First-principles data

[the study of doping limits (r2SCAN, against HSE06's band edges)] InAlO3 (indium aluminum oxide) [P63/mmc]: n-type doping limit below the conduction-band bottom = -0.65 eV, p-type doping limit above the valence-band top = 0.77 eV
[HSE] BiNbO4 [Cmc21]: formation energy = -2.12 eV/atom
[r2SCAN+rVV10] AgInTeSe [I212121], (110) surface: surface energy = 0.41 J/m2
[r²SCAN] Mg15Al intermetallic [P-6m2]: volume = 22.1 Å³/atom
[r²SCAN] CaNbN2 [R-3m]: bulk modulus = 206 GPa
[GGA-PBEsol] HfVGe (hafnium vanadium germanide) [P4/nmm]: shear modulus = 79 GPa, Young's modulus = 205 GPa
[r2SCAN+rVV10] CrSb3C8N8H20F24 [P1]: density = 2.75 g/cm³, energy above competing phases = 192 meV/atom, cohesive energy = 4.08 eV/atom
[an estimate of Ce³⁺'s light (r2SCAN+U ΔSCF and a learned potential's force constants)] Ca2P2Se6 [P21/c]: estimated Stokes shift of Ce³⁺ = 0.34 eV, estimated width of each of Ce³⁺'s two emission bands at 300 K = 225 meV
[RPBE] MAX-phase Mn2GaC, (10-10) surface plane: adsorption energy of O by RPBE = -0.242 eV
[B3LYP] InGa3Al8P12 (indium gallium aluminum phosphide) [P1]: formation energy = -0.80 eV/atom
[r²SCAN] Ba2LaRuO6 (barium lanthanum ruthenium oxide) [C2/m], (111) surface plane: ionization energy = 4.84 eV
[r²SCAN] SrPtSi3 (strontium platinum silicide) [I4mm]: mean energy of a set of vacancies = 1.51 eV